First-principles data

Ge, Au_Ge, at the measured lattice, charge -2, spin 1/2, about Cs symmetry, nucleus: Ge with 3 Ge at 2.43 to 2.46 Å and 1 Au at 2.45 Å, with the most spin | r²SCAN on HSE06 geometries (remark: sensitive to the k-mesh; rough, as it's sensitive to the k-mesh; the isotropic part lacks core polarization) | isotropic ⁷³Ge hyperfine coupling a: -84.8 MHz | axial ⁷³Ge hyperfine coupling b (A∥ = a + 2b): -9.35 MHz
formation of CH2CH2I* and H* from CH3CH2I* on the Ir(111) slab with EtCp preadsorbed at a surface density of 1.9 nm⁻², 1.61 nm² surface supercell | r²SCAN+rVV10//rev-vdW-DF2 (remark: the same calculation in rev-vdW-DF2 missed its lab check on clean surfaces' barriers; any barrier to entering the layer is left out; further bonds break past the saddle) | energy of the transition state relative to the gas-phase reactant: -0.79 eV
interstitial O near the interface of HfO2 on Si(001), 0.6 Å into the Si from interface 2, the lower (001) face of Si against HfO2, bonded to 2 Si at charge 0, bonded to 1 Hf + 1 Si at charge -2, Fermi level at the VBM of Si, against O2 molecules | HSE (remark: one site in one model; includes a wider rearrangement of the stack; its rebonding leaves an atom further out short of a bond; the defect moves or rebonds away from this site; its depth differs with its charge; not checked against measurements) | formation energy (charge -1): -2.11 eV
a single Zr adatom at an A step (with a square microfacet) of Pt(111) | GGA-PBEsol (remark: the same calculation in r2SCAN+rVV10 missed its lab check on barriers; the adatom is metastable, as it's lower once it enters or rearranges the surface) | hopping barrier on the upper terrace: 0.171 eV | hopping barrier along the step's foot: 0.767 eV | barrier for descending the step by a hop, from its upper edge: 0.976 eV | Ehrlich-Schwoebel barrier by a hop (descent saddle less terrace saddle): 0.835 eV | barrier for descending the step by exchange, from its upper edge: 0.120 eV | Ehrlich-Schwoebel barrier by exchange (descent saddle less terrace saddle): -0.021 eV
clean TiN(100), surface Ti atom (bonded to 5 N, and to B of the adsorbate; 0.1 Å below the adsorbate-free surface's top heavy atom) beside the adsorbed product of the step BCl3 → BCl2* + Cl*, areal coverage of 0.86 per square nanometer | PBEsol ΔSCF on r²SCAN+rVV10 geometries (remark: its lab check passed, but had no case like this; its calibration, in a metal, may not carry over; the product may have lower forms) | core-level Ti 2p3/2 binding energy (from the Fermi level, calibrated to one measured line): 454.64 eV
GaAs, Ga_As–Si_As, charge 0, spin 1/2, about C1 symmetry, nucleus: Si with 4 Ga at 2.36 to 2.45 Å, part of the defect, 4.09 Å from the atom with the most spin | HSE (remark: sensitive to the k-mesh) | net spin on the atom (in its Voronoi cell): 0.005 electrons | net p spin on the atom (in its PAW sphere): 0.003 electrons
hydroxylated α-Al2O3(0001) with a bridging OH density of 15.3 nm⁻², band of the O-H stretch of hydrogen-bonded OH bonded to two Al and Hf (one mode per cell) at the reacting site after the step O-H* + O-Hf(OH)3* → (O)2Hf(OH)2* + H2O (earlier: HfCl4 binds at O-H and loses Cl as HCl, then H2O replaces the grafted group's Cl with OH, releasing HCl (three times)), 1.4 nm² supercell | GGA-PBEsol (remark: not checked against measurements; the product may have lower forms) | infrared intensity (per cell, field normal to the surface): 1.4 km/mol
amorphous-phase InGaZnO4, In atom (bonded to 5 O; to 6 O without the defect; 2.57 Å from the defect) at interstitial H (charge +1; as a hydroxyl; nearest metals Zn at 2.6 Å, In at 2.6 Å, Ga at 2.6 Å, In at 2.7 Å and Zn at 2.8 Å) | r²SCAN (remark: not checked against measurements; a learned potential made the glass; includes a lasting rearrangement of the glass; without the cell's charged background, about 0.2 eV higher per unit of positive charge; with the core hole its sign may differ) | initial-state In 1s binding-energy shift (relative to its element's mean in the defect-free film): 0.11 eV | initial-state In 1s binding-energy shift (relative to the same atom without the defect): 0.22 eV
amorphous In-Zn oxide (In:Zn = 1:5), Zn atom (bonded to 4 O; to 5 O without the defect; 2.47 Å from the defect) at interstitial H (charge -1; as a hydroxyl; nearest metals Zn at 2.3 Å, Zn at 2.3 Å, Zn at 2.5 Å, Zn at 2.5 Å and In at 2.6 Å) | HSE06 on r²SCAN geometries (remark: such values missed their lab check; a learned potential made the glass; it may ionize in a larger cell; metals trap two of the electrons, and in HSE06 such forms are almost never as stable as charge +1) | quadrupole coupling C_Q of ⁶⁷Zn: -26.0 MHz
NiAl (space group Pm-3m), Y_Ni | PBEsol on r²SCAN geometries (remark: not checked against measurements; may not be converged with the cell's size) | solution energy (against bulk Y and bulk Ni): 3.76 eV
wurtzite ZnO (space group P63mc), Cu on Zn's site next to a vacancy of Zn, net spin 2 μB at charge -1 and 1 μB at charge -2, in a metastable form at charge -1 | DD-r²SCAN (remark: such values missed their lab check) | emission width at 0 K (electron capture at charge -1): 0.42 eV
amorphous In-Zn-O with In:Zn = 2:1, O atom (bonded to 3 In and 1 Zn; to 2 In and 1 Zn without the defect; 3.84 Å from the defect) at an O vacancy (charge 0; the missing O was bonded to 4 In; nearest metals In at 1.7 Å, In at 2.4 Å, In at 2.5 Å, In at 2.8 Å and Zn at 3.7 Å) | r²SCAN (remark: such values missed their lab check; a learned potential made the glass; includes a lasting rearrangement of the glass) | quadrupole coupling C_Q of ¹⁷O: -2.32 MHz | field-gradient asymmetry η: 0.63
Hf (space group P6_3/mmc), Ni_Hf | optB86b-vdW on r²SCAN geometries (remark: not checked against measurements) | solution energy (against bulk Ni): 0.44 eV
AlN, Ca_Al–Li_Al, ground-state configuration in each charge state | HSE (remark: not checked against measurements) | relaxation volume (charge -2, Fermi level at the valence band top): 15.3 Å³ | relaxation volume (charge -2, Fermi level at the conduction band bottom): 1.3 Å³ | slope of the formation energy with tensile biaxial strain in the (001) plane (charge -2, Fermi level at the valence band top): -620 meV/% | slope of the formation energy with tensile strain under uniaxial stress along [100] (charge -2, Fermi level at the valence band top, minimum over orientations): -222 meV/% | slope of the formation energy with tensile strain under uniaxial stress along [100] (charge -2, Fermi level at the valence band top, maximum over orientations): -217 meV/%
free-standing slab model of the anatase (I41/amd) TiO2 (101) surface containing 6 cation layers, (2×1) surface supercell, unpassivated, 1 Al_Ti + 1 F_O per 39 Å², dopants in the central layers | r²SCAN+rVV10 (remark: not checked against measurements) | mean effective coordination number of Al: 6.0 | mean bond length of Al: 1.882 Å | mean Bader charge of Al: 2.53 e | mean number of cations bound to F: 3 | mean bond length of F: 2.080 Å | mean Bader charge of F: -0.84 e
NH adsorbed on the Al/Cu-terminated (101) surface of θ-CuAl2 | RPBE//rev-vdW-DF2 (remark: the same calculation in rev-vdW-DF2 missed its lab check) | formation energy (against NH3(g) and H2(g)): -0.29 eV
amorphous Ga-Zn-O with Ga:Zn = 1:1, O atom (bonded to 2 Ga and 1 Zn; to 2 Ga and 2 Zn without the defect; 1.90 Å from the defect) at interstitial H (charge +1; as a hydroxyl; nearest metals Zn at 2.5 Å, Ga at 2.5 Å, Zn at 2.5 Å, Zn at 2.6 Å and Ga at 2.8 Å) | HSE06 on r²SCAN geometries (remark: such values missed their lab check; a learned potential made the glass; includes a lasting rearrangement of the glass) | quadrupole coupling C_Q of ¹⁷O: 5.32 MHz
Be-doped AlAs (F-43m, 6.25% of Al sites substituted, 1.4×10²¹ cm⁻³), neutral dopants in a periodic supercell, undoped r2SCAN lattice parameters, without SOC | HSE06 on r²SCAN geometries (remark: not checked against measurements) | number of free holes per dopant: 1 | calculated band gap of the undoped host: 2.085 eV
amorphous Ga-Zn-O with Ga:Zn = 1:5, Zn atom (bonded to 4 O at 1.87 to 2.17 Å), defect-free quenched configuration #6 | LAK on r²SCAN geometries (remark: such values missed their lab check; a learned potential made the glass) | quadrupole coupling C_Q of ⁶⁷Zn: 36.1 MHz
splitting of surface-bound CH3F into surface-bound CH3 and one fluorine adatom on the silicon/titanium-terminated (131) face of C54 TiSi2 (a-axis shortest, c-axis longest) | rev-vdW-DF2 (remark: this method missed its lab check; a structure isn't fully relaxed) | activation barrier from the adsorbed reactant: 0.51 eV | energy of the transition state relative to the gas-phase reactant: -0.29 eV
amorphous TiO2, one triplet O2 molecule | r²SCAN+rVV10 (remark: not checked against measurements; a learned potential made the glass; the search can miss sites where the gas takes an electron or reacts) | solution energy at the lowest site (from the free gas, negative if bound, median over 5 cells): 0.76 eV | solution energy at the lowest site with zero-point energy (from the free gas, negative if bound, median over 5 cells): 0.81 eV
amorphous In-Ga-O with In:Ga = 2:1, O atom (bonded to 3 In at 2.06 to 2.13 Å), defect-free quenched configuration #3 | LAK on r²SCAN geometries (remark: such values missed their lab check; a learned potential made the glass) | quadrupole coupling C_Q of ¹⁷O: 4.45 MHz
oxygen interstitial (O_i) in a-In-Ga-Zn-O with In:Ga:Zn = 1:2:1, mean over 4 sites with 2 In + 1 Ga + 1 Zn around the defect's anion | HSE (remark: a learned potential made the glass; not checked against measurements; it may sooner change its charge at some sites; a lower hop is often missed) | lowest single-hop barrier (charge -2, the spare oxide ion moves on): 0.74 eV
zinc-blende Si0.5Ge0.5, Vac_Ge–Vac_Ge, ordered compound, not a random alloy, M_tot(q = 0) = 0 μB, M_tot(q = -1) = 1 μB | r²SCAN (remark: the same atoms are lower as another defect; the spin is unsure; may be a broken-symmetry spin state) | mass-weighted displacement ΔQ between the charge states (0/-1): 2.11 amu^½ Å | largest displacement of an atom between the charge states (0/-1): 0.25 Å
tetragonal SrTiO3, Cr_Ti, charge state +2 | r²SCAN (remark: such values missed their lab check; metastable, as the same atoms form a lower defect) | initial-state O 1s binding-energy shift from the perfect crystal (one atom 4.4 Å from the defect's centre): 0.15 eV
P-3m1 hexagonal La2O3 (0001) film, free-standing, 4 cation layers, (2×2) cell, 1 groups of 3 O, each group replaced by 2 N, on each face per 53 Å² cell, indexed on a 3.9 × 3.9 × 6.1 Å cell | r²SCAN+rVV10 (remark: not checked against measurements) | surface stress along the cell's 7.86 Å edge (positive if tensile): 1.94 N/m | surface stress perpendicular to the cell's 7.86 Å edge (positive if tensile): 2.08 N/m | magnitude of the shear surface stress along the cell's 7.86 Å edge: 0.13 N/m
monoclinic Ga2O3, Ta_Ga, charge +1, spin 1/2, on the Ga site with 6 O at a mean 2.00 Å, about Cs symmetry, nucleus: Ga with 4 O at 1.82 to 1.90 Å, 3.38 Å from the atom with the most spin | PBEsol on HSE06 geometries (remark: sensitive to the k-mesh; the isotropic part lacks core polarization) | isotropic ⁶⁹Ga hyperfine coupling a: 57.5 MHz | axial ⁶⁹Ga hyperfine coupling b (A∥ = a + 2b): 0.48 MHz
cluster of 2 magnesium atoms on an octahedrally coordinated (1T) HfS2 monolayer, most favorable adsorption geometry found, cluster unreacted with the surface | HSE06+D3(BJ)//r²SCAN+rVV10 (remark: the same calculation in r2SCAN+rVV10 missed its lab check; the program warned about an electronic state) | binding energy per atom against isolated adatoms (positive if bound): -0.06 eV | energy to detach one atom as an isolated adatom: -0.11 eV | binding energy per atom against free atoms (positive if bound): 1.23 eV
substitutional CH on the Se site in freestanding single-layer 1T-SnSe2 | HSE (remark: one charge is never the lowest in HSE06 (negative U); such values missed their lab check) | transition level above valence band (+1/0): 1.17 eV | transition level below conduction band (+1/0): 0.35 eV | transition level relative to the vacuum level (+1/0): -5.41 eV | transition level above valence band (0/-1): 0.49 eV | transition level below conduction band (0/-1): 1.03 eV | transition level relative to the vacuum level (0/-1): -6.08 eV
amorphous In-Ga-O with In:Ga = 1:5, Ga atom (bonded to 4 O; to 5 O without the defect; 3.37 Å from the defect) at an O vacancy (charge +2; the missing O was bonded to 3 Ga; nearest metals Ga at 2.1 Å, Ga at 2.5 Å, Ga at 2.8 Å, Ga at 3.1 Å and Ga at 3.2 Å) | r²SCAN (remark: such values missed their lab check; a learned potential made the glass; the sign means little, as η is near 1) | quadrupole coupling C_Q of ⁷¹Ga: -17.9 MHz | field-gradient asymmetry η: 0.90
Si, Au_Si–Cr_i, charge +1, spin 1, about C3v symmetry, nucleus: Cr with 9 Si at 2.49 to 2.77 Å and 1 Au at 2.59 Å, part of the defect and with the most spin | DD-PBE0 on HSE06 geometries (remark: may be spin-contaminated) | net spin on the atom (in its Voronoi cell): 3.247 electrons
initially bare 4H-SiC(11-20), after adsorbing 3.7 H per nm², removal of one surface atom as SiH(g), 1.07 nm² cell | rev-vdW-DF2//r²SCAN+rVV10 (remark: not checked against measurements; an upper bound) | removal energy (at the easiest site found, with any ligands taken from the surface): 8.91 eV